Simulation summary

compound; space group; system; functional; remark; result
LiCu2Si; Fm-3m; -; HSE06; not checked against measurements; "ballistic conductance per unit area across the (001) plane 0.816 ×10¹⁵ S/m²; ballistic conductance per unit area across the (110) plane 0.813 ×10¹⁵ S/m²; ballistic conductance per unit area across the (111) plane 0.839 ×10¹⁵ S/m²; orientation-averaged ballistic conductance per unit area 0.823 ×10¹⁵ S/m²"
BaPtCd2; Cmcm; r²SCAN meta-GGA geometry, axes labelled b, c, a from longest to shortest; r²SCAN; -; ballistic conductance per unit area across the (111) plane 0.420 ×10¹⁵ S/m²
ZrIrSn; P-62c; r²SCAN geometry; HSE06; -; "ballistic conductance per unit area across the (0001) plane 0.295 ×10¹⁵ S/m²; ballistic conductance per unit area across the (10-10) plane 0.125 ×10¹⁵ S/m²; ballistic conductance per unit area across the (11-20) plane 0.126 ×10¹⁵ S/m²; ballistic conductance per unit area across the (10-11) plane 0.207 ×10¹⁵ S/m²"
Pt3Ga7; Im-3m; r²SCAN geometry; r²SCAN; -; "ballistic conductance per unit area across the (001) plane 0.448 ×10¹⁵ S/m²; ballistic conductance per unit area across the (110) plane 0.418 ×10¹⁵ S/m²; ballistic conductance per unit area across the (111) plane 0.422 ×10¹⁵ S/m²"
B32 LiGa; -; r²SCAN geometry; PBEsol; -; "ballistic conductance per unit area across the (001) plane 0.187 ×10¹⁵ S/m²; ballistic conductance per unit area across the (110) plane 0.183 ×10¹⁵ S/m²; ballistic conductance per unit area across the (111) plane 0.177 ×10¹⁵ S/m²"
RbGa7; R-3m; r²SCAN geometry; r²SCAN; -; "ballistic conductance per unit area across the (0001) plane 0.0526 ×10¹⁵ S/m²; ballistic conductance per unit area across the (10-10) plane 0.184 ×10¹⁵ S/m²; ballistic conductance per unit area across the (11-20) plane 0.186 ×10¹⁵ S/m²; ballistic conductance per unit area across the (10-11) plane 0.180 ×10¹⁵ S/m²"
Hf2PbC MAX phase; -; -; PBEsol; not checked against measurements; "ballistic conductance per unit area across the (0001) plane 0.283 ×10¹⁵ S/m²; ballistic conductance per unit area across the (10-10) plane 0.656 ×10¹⁵ S/m²; ballistic conductance per unit area across the (11-20) plane 0.658 ×10¹⁵ S/m²; ballistic conductance per unit area across the (10-11) plane 0.650 ×10¹⁵ S/m²; orientation-averaged ballistic conductance per unit area 0.564 ×10¹⁵ S/m²"
HfNiP; Pnma; geometry optimized at the r²SCAN level, axis convention b < a < c; HSE06; -; "ballistic conductance per unit area across the (001) plane 0.305 ×10¹⁵ S/m²; ballistic conductance per unit area across the (100) plane 0.401 ×10¹⁵ S/m²; ballistic conductance per unit area across the (010) plane 0.286 ×10¹⁵ S/m²; ballistic conductance per unit area across the (110) plane 0.316 ×10¹⁵ S/m²; ballistic conductance per unit area across the (101) plane 0.374 ×10¹⁵ S/m²; ballistic conductance per unit area across the (011) plane 0.294 ×10¹⁵ S/m²"
KRh2As2; I4/mmm; r2SCAN structure; HSE06; -; "ballistic conductance per unit area across the (001) plane 0.108 ×10¹⁵ S/m²; ballistic conductance per unit area across the (100) plane 0.353 ×10¹⁵ S/m²; ballistic conductance per unit area across the (110) plane 0.332 ×10¹⁵ S/m²; ballistic conductance per unit area across the (101) plane 0.340 ×10¹⁵ S/m²; ballistic conductance per unit area across the (111) plane 0.327 ×10¹⁵ S/m²"
LaRu4B4; P42/n; r²SCAN geometry; r2SCAN + spin-orbit coupling; -; "ballistic conductance per unit area across the (001) plane 0.474 ×10¹⁵ S/m²; ballistic conductance per unit area across the (100) plane 0.357 ×10¹⁵ S/m²; ballistic conductance per unit area across the (110) plane 0.364 ×10¹⁵ S/m²; ballistic conductance per unit area across the (101) plane 0.454 ×10¹⁵ S/m²; ballistic conductance per unit area across the (111) plane 0.437 ×10¹⁵ S/m²"
MoNi3; Pmmn; with the a axis shorter than b; PBEsol; not checked against measurements; "ballistic conductance per unit area across the (111) plane 0.700 ×10¹⁵ S/m²; orientation-averaged ballistic conductance per unit area 0.735 ×10¹⁵ S/m²"
La3ZrSb5; P63/mcm; r²SCAN geometry; HSE06; without dispersion, so weakly bound layers or chains may lie too far apart; "ballistic conductance per unit area across the (0001) plane 0.298 ×10¹⁵ S/m²; ballistic conductance per unit area across the (10-10) plane 0.142 ×10¹⁵ S/m²; ballistic conductance per unit area across the (11-20) plane 0.144 ×10¹⁵ S/m²; ballistic conductance per unit area across the (10-11) plane 0.267 ×10¹⁵ S/m²"
Li3Zn2Sn4; P63/mmc; r²SCAN geometry; r2SCAN + spin-orbit coupling; -; "ballistic conductance per unit area across the (0001) plane 0.144 ×10¹⁵ S/m²; ballistic conductance per unit area across the (10-10) plane 0.251 ×10¹⁵ S/m²; ballistic conductance per unit area across the (11-20) plane 0.248 ×10¹⁵ S/m²; ballistic conductance per unit area across the (10-11) plane 0.248 ×10¹⁵ S/m²"
CaPd3O4; Pm-3n; r²SCAN geometry; LAK; it has a gap, or nearly one, in some functional, so may be no metal; "ballistic conductance per unit area across the (001) plane 0.0547 ×10¹⁵ S/m²; ballistic conductance per unit area across the (110) plane 0.0566 ×10¹⁵ S/m²; ballistic conductance per unit area across the (111) plane 0.0567 ×10¹⁵ S/m²"
CsCl-type ZrOs; -; r²SCAN geometry; r2SCAN + spin-orbit coupling; -; "ballistic conductance per unit area across the (001) plane 0.354 ×10¹⁵ S/m²; ballistic conductance per unit area across the (110) plane 0.351 ×10¹⁵ S/m²; ballistic conductance per unit area across the (111) plane 0.353 ×10¹⁵ S/m²"
Nb2B3; Cmcm; -; RPBE; not checked against measurements; "ballistic conductance per unit area across the (111) plane 0.721 ×10¹⁵ S/m²; orientation-averaged ballistic conductance per unit area 0.688 ×10¹⁵ S/m²"
CsCl-type ZrRu; -; r²SCAN geometry; r²SCAN; -; "ballistic conductance per unit area across the (001) plane 0.434 ×10¹⁵ S/m²; ballistic conductance per unit area across the (110) plane 0.430 ×10¹⁵ S/m²; ballistic conductance per unit area across the (111) plane 0.428 ×10¹⁵ S/m²"
YRe4Si2; P42/mnm; r²SCAN geometry; r2SCAN + spin-orbit coupling; -; "ballistic conductance per unit area across the (001) plane 0.560 ×10¹⁵ S/m²; ballistic conductance per unit area across the (100) plane 0.323 ×10¹⁵ S/m²; ballistic conductance per unit area across the (110) plane 0.309 ×10¹⁵ S/m²; ballistic conductance per unit area across the (101) plane 0.528 ×10¹⁵ S/m²; ballistic conductance per unit area across the (111) plane 0.503 ×10¹⁵ S/m²"
Y2CH2; P-3m1; r²SCAN geometry; r2SCAN + spin-orbit coupling; -; "ballistic conductance per unit area across the (0001) plane 0.0616 ×10¹⁵ S/m²; ballistic conductance per unit area across the (10-10) plane 0.0491 ×10¹⁵ S/m²; ballistic conductance per unit area across the (11-20) plane 0.0489 ×10¹⁵ S/m²; ballistic conductance per unit area across the (10-11) plane 0.0503 ×10¹⁵ S/m²"
Lu3Pd4; R-3; r²SCAN geometry; r²SCAN; -; "ballistic conductance per unit area across the (0001) plane 0.332 ×10¹⁵ S/m²; ballistic conductance per unit area across the (10-10) plane 0.336 ×10¹⁵ S/m²; ballistic conductance per unit area across the (11-20) plane 0.340 ×10¹⁵ S/m²; ballistic conductance per unit area across the (10-11) plane 0.335 ×10¹⁵ S/m²"
HfNi3; P63/mmc; r²SCAN geometry; PBEsol; -; "ballistic conductance per unit area across the (0001) plane 0.342 ×10¹⁵ S/m²; ballistic conductance per unit area across the (10-10) plane 0.179 ×10¹⁵ S/m²; ballistic conductance per unit area across the (11-20) plane 0.180 ×10¹⁵ S/m²; ballistic conductance per unit area across the (10-11) plane 0.271 ×10¹⁵ S/m²"
Pt2NiGe; Fmmm; r2SCAN structure, axes a < b < c; HSE06; -; ballistic conductance per unit area across the (111) plane 0.155 ×10¹⁵ S/m²
YPtGe; Pnma; geometry optimized at the r²SCAN level, axis convention b < a < c; HSE06; -; "ballistic conductance per unit area across the (001) plane 0.330 ×10¹⁵ S/m²; ballistic conductance per unit area across the (100) plane 0.385 ×10¹⁵ S/m²; ballistic conductance per unit area across the (010) plane 0.540 ×10¹⁵ S/m²; ballistic conductance per unit area across the (110) plane 0.499 ×10¹⁵ S/m²; ballistic conductance per unit area across the (101) plane 0.364 ×10¹⁵ S/m²; ballistic conductance per unit area across the (011) plane 0.501 ×10¹⁵ S/m²"
Re3N; P-6m2; r2SCAN structure; LAK; -; "ballistic conductance per unit area across the (0001) plane 0.977 ×10¹⁵ S/m²; ballistic conductance per unit area across the (10-10) plane 0.725 ×10¹⁵ S/m²; ballistic conductance per unit area across the (11-20) plane 0.736 ×10¹⁵ S/m²; ballistic conductance per unit area across the (10-11) plane 0.810 ×10¹⁵ S/m²"